Computed values

With r2SCAN+rVV10, we obtain for Al–Hf–Si–O–N glass (21.7 at.% Al, 15.9 at.% Hf, 4.2 at.% Si, 29.1 at.% O and 29.1 at.% N) (remark: a learned potential made the glass) a harmonic phonon specific heat at 100 K of 0.133 J/(g K), a harmonic phonon specific heat at 150 K of 0.212 J/(g K), a harmonic phonon specific heat at 200 K of 0.282 J/(g K), a harmonic phonon specific heat at 250 K of 0.338 J/(g K), a harmonic phonon specific heat at 300 K of 0.382 J/(g K) and a harmonic phonon specific heat at 400 K of 0.443 J/(g K).
With DFT-r2SCAN, we obtain for amorphous Co73Zr15B12 (remark: a learned potential made the glass) a harmonic phonon specific heat at 100 K of 0.224 J/(g K), a harmonic phonon specific heat at 150 K of 0.301 J/(g K), a harmonic phonon specific heat at 200 K of 0.343 J/(g K), a harmonic phonon specific heat at 250 K of 0.368 J/(g K), a harmonic phonon specific heat at 300 K of 0.384 J/(g K) and a harmonic phonon specific heat at 400 K of 0.402 J/(g K).
With r2SCAN+rVV10, we obtain for Ti–Si–O glass (29.3 at.% Ti, 4 at.% Si and 66.7 at.% O) (remark: a learned potential made the glass) a harmonic phonon specific heat at 100 K of 0.241 J/(g K), a harmonic phonon specific heat at 150 K of 0.394 J/(g K), a harmonic phonon specific heat at 200 K of 0.518 J/(g K), a harmonic phonon specific heat at 250 K of 0.612 J/(g K), a harmonic phonon specific heat at 300 K of 0.684 J/(g K) and a harmonic phonon specific heat at 400 K of 0.779 J/(g K).
Calculations on NiZrSi glass (atomic ratio Ni:Zr:Si = 54:19:27) with DFT-r2SCAN (remark: a learned potential made the glass) yield a harmonic phonon specific heat at 500 K of 0.424 J/(g K) and a harmonic phonon specific heat at 600 K of 0.429 J/(g K).
With DFT-r2SCAN, we obtain for FeNbSi glass (atomic ratio Fe:Nb:Si = 65:20:15) (remark: a learned potential made the glass; some cells are partly ordered) a harmonic phonon specific heat at 100 K of 0.222 J/(g K), a harmonic phonon specific heat at 150 K of 0.303 J/(g K), a harmonic phonon specific heat at 200 K of 0.346 J/(g K), a harmonic phonon specific heat at 250 K of 0.370 J/(g K), a harmonic phonon specific heat at 300 K of 0.384 J/(g K) and a harmonic phonon specific heat at 400 K of 0.400 J/(g K).
With r2SCAN+rVV10, we obtain for Si–Mg–B–O glass (21 at.% Si, 15.6 at.% Mg, 2.3 at.% B and 61.1 at.% O) (remark: a learned potential made the glass) a harmonic phonon specific heat at 500 K of 1.02 J/(g K) and a harmonic phonon specific heat at 600 K of 1.08 J/(g K).
With r2SCAN+rVV10, we obtain for InAsSe glass (atomic ratio In:As:Se = 12:28:60) (remark: a learned potential made the glass) a harmonic phonon specific heat at 100 K of 0.218 J/(g K), a harmonic phonon specific heat at 150 K of 0.257 J/(g K), a harmonic phonon specific heat at 200 K of 0.275 J/(g K), a harmonic phonon specific heat at 250 K of 0.285 J/(g K), a harmonic phonon specific heat at 300 K of 0.290 J/(g K) and a harmonic phonon specific heat at 400 K of 0.296 J/(g K).
With DFT-r2SCAN, we obtain for amorphous Fe72B16Zr12 (remark: a learned potential made the glass) a harmonic phonon specific heat at 500 K of 0.448 J/(g K) and a harmonic phonon specific heat at 600 K of 0.455 J/(g K).
Calculations on GeAsTeSe glass (atomic ratio Ge:As:Te:Se = 34:26:9:31) with r2SCAN+rVV10 (remark: a learned potential made the glass) yield a harmonic phonon specific heat at 500 K of 0.305 J/(g K) and a harmonic phonon specific heat at 600 K of 0.307 J/(g K).
With r2SCAN+rVV10, we obtain for amorphous Si56C44 at 2.342 g/cm³ (remark: a learned potential made the glass) a harmonic phonon specific heat at 500 K of 0.990 J/(g K) and a harmonic phonon specific heat at 600 K of 1.04 J/(g K).
Calculations on BC glass (atomic ratio B:C = 38:62, 3.042 g/cc) with r2SCAN+rVV10 (remark: a learned potential made the glass; the glass is under strong stress) yield a harmonic phonon specific heat at 500 K of 1.38 J/(g K) and a harmonic phonon specific heat at 600 K of 1.56 J/(g K).
With DFT-r2SCAN, we obtain for amorphous Co79Fe11Y10 (remark: a learned potential made the glass) a harmonic phonon specific heat at 500 K of 0.394 J/(g K) and a harmonic phonon specific heat at 600 K of 0.398 J/(g K).
Calculations on Ta–Zr–Al–O glass (14.2 at.% Ta, 10.6 at.% Zr, 7.4 at.% Al and 67.8 at.% O) with r2SCAN+rVV10 (remark: a learned potential made the glass) yield a harmonic phonon specific heat at 500 K of 0.452 J/(g K) and a harmonic phonon specific heat at 600 K of 0.469 J/(g K).
With r2SCAN+rVV10, we obtain for amorphous Si55H45 at 2.042 g/cm³ (remark: a learned potential made the glass) a harmonic phonon specific heat at 100 K of 0.334 J/(g K), a harmonic phonon specific heat at 150 K of 0.518 J/(g K), a harmonic phonon specific heat at 200 K of 0.683 J/(g K), a harmonic phonon specific heat at 250 K of 0.817 J/(g K), a harmonic phonon specific heat at 300 K of 0.922 J/(g K) and a harmonic phonon specific heat at 400 K of 1.07 J/(g K).
Calculations on SiB:H glass (53 at.% Si, 34 at.% B and 13 at.% H, 2.191 g/cc) with r2SCAN+rVV10 (remark: a learned potential made the glass) yield a harmonic phonon specific heat at 500 K of 1.07 J/(g K) and a harmonic phonon specific heat at 600 K of 1.13 J/(g K).
With r2SCAN+rVV10, we obtain for Si–B–Ca–Al–O glass (20.1 at.% Si, 8.6 at.% B, 6.7 at.% Ca, 1.9 at.% Al and 62.7 at.% O) (remark: a learned potential made the glass) a harmonic phonon specific heat at 100 K of 0.286 J/(g K), a harmonic phonon specific heat at 150 K of 0.438 J/(g K), a harmonic phonon specific heat at 200 K of 0.564 J/(g K), a harmonic phonon specific heat at 250 K of 0.670 J/(g K), a harmonic phonon specific heat at 300 K of 0.758 J/(g K) and a harmonic phonon specific heat at 400 K of 0.894 J/(g K).